Calculated properties

RPBE on rescaled r2SCAN geometries (VASP) gives Mo_Al at the ISF on the (111) plane in Al (Fm-3m) (relative to the bulk site) (remark: not checked against measurements; the reference site may not be converged) a site energy at 1.2 Å from the fault center (hexagonal stacking) of 0.029 eV, a site energy ΔE in a cubic (ABC) stacking environment, 3.5 Å from the central plane of the planar defect of 0.106 eV and a site energy ΔE in a cubic (ABC) stacking environment, 5.8 Å from the central plane of the planar defect of -0.071 eV.

r2SCAN (VASP) predicts that interstitial He at the coherent twin boundary on (111) in GaAs (F-43m) (a rotation twin, charge 0, relative to its lowest site in the bulk) (remark: not checked against measurements) has a relative defect energy ΔE at a site with 3 gallium and 3 arsenic neighbours, 0.1 Å from the fault mid-plane on the anion-face side of -0.192 eV, a relative energy of the site coordinated by 4 Ga, 2.9 Å from the fault centre towards the cation-terminated face of 0.006 eV, a site energy E_site for a position adjacent to 4 As and offset 6.2 Å from the middle of the fault toward the anion-polar face of 0.183 eV and a relative energy of the site coordinated by 4 As, 7.0 Å from the fault centre towards the cation-terminated face of 0.183 eV.

HSE06 on r2SCAN geometries (VASP) predicts that As on C's site at the intrinsic stacking fault on (111) in SiC (F-43m) (charge +1, relative to its site in the bulk on the polar fault's lower-energy side) (remark: not checked against measurements; uncertain by about 0.01 eV from the potential step across the fault) has a relative defect energy ΔE at a hexagonal (h) site 0.3 Å from the fault mid-plane towards the anion-polar face of 0.146 eV, a site energy ΔE in a hexagonal (h) stacking environment, 2.2 Å from the centre of the planar defect towards the cation-terminated face of -0.019 eV and an E_seg (cubic stacking, 4.7 Å from the fault midplane toward the cation face) of -0.051 eV.

r2SCAN (VASP) gives Ge-site Sn at the (111) ESF in Ge (Fd-3m) (defect charge 0, its bulk site taken as zero) (remark: not checked against measurements) a site energy ΔE in a cubic (ABC) stacking environment, 1.2 Å from the central plane of the planar defect of -0.012 eV, a site energy at 2.0 Å from the fault center (hexagonal stacking) of -0.031 eV, a site energy at 4.5 Å from the fault center (hexagonal stacking) of -0.032 eV, a site energy ΔE in a cubic (ABC) stacking environment, 5.3 Å from the central plane of the planar defect of -0.014 eV and a site energy ΔE in a cubic (ABC) stacking environment, 8.6 Å from the central plane of the planar defect of 0.002 eV.

HSE06 on r2SCAN geometries (VASP) gives Te substituting for Si at the (111) coherent twin boundary in Si (Fd-3m) (defect charge 0, its bulk site taken as zero) (remark: not checked against measurements) a site energy at 1.2 Å from the fault center (hexagonal stacking) of 0.011 eV and a site energy ΔE in a cubic (ABC) stacking environment, 2.0 Å from the central plane of the planar defect of -0.142 eV.